Simulation summary

| compound | space group | system | functional | remark | result |
|---|---|---|---|---|---|
| amorphous 4:2:3 indium-gallium-zinc oxide | - | Ga atom (bonded to 5 O; to 4 O without the defect; 3.95 Å from the defect) at an O vacancy holding two H (charge +2; as one H on metal and a hydroxyl; the missing O was bonded to 1 In, 1 Ga and 2 Zn; nearest metals Ga at 1.8 Å, Zn at 2.1 Å, In at 2.5 Å, Zn at 2.9 Å and Zn at 3.5 Å) | HSE06 on r²SCAN geometries | such values missed their lab check; a learned potential made the glass | ⁷¹Ga C_Q -17.0 MHz |
| bare CoSi2(111), ending in a Si-Co-Si trilayer | - | C atom (bonded to 3 H and C) of intact adsorbed BuSH, coverage 0.91 per nm² | r²SCAN ΔSCF on r²SCAN+rVV10 geometries | its lab check passed, but had no case like this; the hole is probably overscreened in this small cell | C 1s binding energy (referenced to the Fermi level, calibrated to one measured line) 284.75 eV |
| densified vitreous SiO2 | - | one CO molecule, closest guest–host pair C···O at 2.41 Å, in one cell's bottleneck, bounded by a ring of 7 Si plus 7 O and centred 2.03 Å from the nearest atom of the glass without the guest | r²SCAN+rVV10 | the glass is a bond-switching model | hopping distance for the barrier crossing 4.0 Å; maximum host-atom displacement between the endpoints of the migration step 0.7 Å; single-hop migration barrier from the shallower site (coarser settings) 0.07 eV; activation energy for that single hop out of the deeper well (coarser computational settings) 1.73 eV |
| β-Si3N4(10-10) termination carrying 4.5 NH2 + 4.5 NH per nm² | - | Hf atom (in C6H18HfN3; bonded to 3 N, and to 2 N of the surface) of the adsorbed product of the step N-H* + Hf(NMe2)4 → N-Hf(NMe2)3* + HNMe2, adsorbate coverage of 0.76 per nm² | HSE06 ΔSCF on r²SCAN+rVV10 geometries | not checked against measurements; the product may have lower forms; less sure for a transition metal in a compound | Hf 4f7/2 core-level shift referenced to Hf bound to 4 N in gaseous TDMAH -0.95 eV |
| a free-standing (111) film of 5 cation layers cut from polar orthorhombic (Pca21) HfO2 | - | polar axis c, with 4 H2O taken up on each face per 45 Å² cell | one-shot HSE06 on r²SCAN+rVV10 orbitals and geometries | not checked against measurements; includes the effect of the field from its faces' net charge | slab energy in excess of the bulk crystal and free H2O at 0 K, divided by the total area of both surfaces -0.087 J m-2; E_rel w.r.t. monoclinic P21/c bulk and H2O(g) at 0 K 47.5 meV per cation |
| the reactant complex of the gas-phase reaction Si(CH3)3(NHSi(CH3)3) + Si(NH2)(OSiH3)3 → Si(CH3)3(NHSi(OSiH3)3) + Si(CH3)3(NH2) | - | singlet; second reactant: a molecular model of an amino group on oxide; surface modeled: silicon oxynitride | r²SCAN-D4//ωB97X-D3(BJ) | not checked against measurements | enthalpy relative to the separated reactants at 298 K -31.4 kJ mol⁻¹ |
| Ru(0001) with 1 ML of H in fcc hollow sites | - | reaction SiMe3(NMe2) → C5H14NSi* + H* (by C-H scission; SiMe3(NMe2) = (dimethylamino)trimethylsilane), 10 Pa gas pressure, 1.01 nm² cell | transition-state theory on optB88-vdW//r²SCAN+rVV10 | r2SCAN+rVV10 missed its lab check on sticking probabilities; a structure isn't fully relaxed; another reaction may be faster; assumes that the H is carried off; the saddle may be that of another motion | log10 of the site-normalised net rate (s⁻¹) at 150 °C, parallel reactions not considered -8.1; log10 of the site-normalised net rate (s⁻¹) at 250 °C, parallel reactions not considered -6.7; log10 of the site-normalised net rate (s⁻¹) at 350 °C, parallel reactions not considered -5.8; log10 of the site-normalised net rate (s⁻¹) at 450 °C, parallel reactions not considered -5.0 |
| amorphous 3:1:2 indium-gallium-zinc oxide | - | In atom (bonded to 6 O; 2.61 Å from the defect) at an O vacancy holding two H (charge +2; as one H on metal and a hydroxyl; the missing O was bonded to 1 In, 1 Ga and 2 Zn; nearest metals Zn at 1.7 Å, Ga at 2.0 Å, Zn at 2.1 Å, In at 3.0 Å and Ga at 3.4 Å) | r²SCAN | such values missed their lab check, which had only other elements; a learned potential made the glass; includes a lasting rearrangement of the glass | nuclear quadrupole interaction constant C_Q(¹¹⁵In) 290 MHz; electric field gradient asymmetry parameter 0.60 |
| GaAs | - | C at the As position (C_As), -1 charge state, 1 × 10²⁰ defects per cm³, excluding phonon scattering by free carriers | PBEsol (partly with r²SCAN force constants) + T-matrix and Boltzmann transport | the same calculation in r2SCAN missed its lab check on dopants that give free carriers; the defect's scattering is probably a little low | lattice thermal conductivity (T = 300 K, boundary mean free path Λb = 20 nm) 4.87 W/(m K); lattice thermal conductivity (T = 300 K, boundary mean free path Λb = 100 nm) 9.83 W/(m K); lattice thermal conductivity (T = 300 K, boundary mean free path Λb = 1000 nm) 18.4 W/(m K) |
| O vacancy near the interface of monoclinic-phase HfO2(001) on an amorphous SiO2 layer | - | a-SiO2 side, 2.0 Å from interface 1, site with 2 Si nearest neighbors | r²SCAN | one site in one model; shallow levels aren't counted; a nearby site is lower; a lower state of another sort isn't counted | stable charge state (EF at VBM of monoclinic HfO2) 2 e; stable charge with the Fermi level at the CBM of monoclinic HfO2 0.00 e |
| the aqueous equilibrium [NbOF3(H2O)2] ⇌ [NbOF3(OH)(H2O)]⁻ + H⁺ | - | - | r²SCAN-D4/SMD//B3LYP-D4 with no outer waters and a literature proton hydration energy | the same calculation in ωB97M-V/SMD missed its lab check; the method's mean absolute error on like measurements is 4.0 log units | pKa (25 °C) 0.3 |
| GaN | - | interstitial Rh atom (Rh_i), net spin moment: 2 μB for charge +1, 1 μB for charge 0 | DD-r²SCAN | from an extrapolated curve; such values missed their lab check | structural relaxation energy of the q = 0 state from the atomic positions of the q = +1 state 1.90 eV |
| gas-phase reaction Ni(MeCp)2 + H2O → Ni(MeCp)(OH) + MeCpH | - | - | transition-state theory on PBE0-D3(BJ) | not checked against measurements; the saddle lies below the separated products; the barrier from the reactants' complex may be much higher | log10 of the pseudo-first-order rate constant in s⁻¹ at 100 Pa of co-reactant and 200 °C -7.9; log10 of the pseudo-first-order rate constant in s⁻¹ at 100 Pa of co-reactant and 300 °C -6.1; log10 of the pseudo-first-order rate constant in s⁻¹ at 100 Pa of co-reactant and 400 °C -4.8 |
| Ti | P63/mmc | Si on Ti's site at the prismatic ⟨a⟩ edge dislocation, Burgers vector 1/3⟨11-20⟩, line along [0001], glide plane (1-100), one defect per 9.2 Å of line | GGA-PBEsol | the same calculation in r2SCAN missed its lab check in other metals | defect–dislocation interaction energy, with attraction counted as positive 0.37 eV |
| AlMeCl2 adsorbed on bare Cu(111) | - | molecularly adsorbed at 1.14 per nm² | r²SCAN+rVV10 | - | total Bader charge summed over the adsorbate atoms, net of nuclear charge 0.05 e; change in surface work function due to the adsorbate 0.05 eV |
| an O vacancy near the interface of amorphous SiO2 on amorphous InGaZnO4 (model 2) | - | 2.1 Å into the amorphous InGaZnO4 from interface 2, at a site bonded to 1 Ga + 2 In + 1 Zn | r²SCAN | one site in one model; shallow levels aren't counted; a lower structure may be missing | charge state stable throughout the band gap of amorphous InGaZnO4 2 e |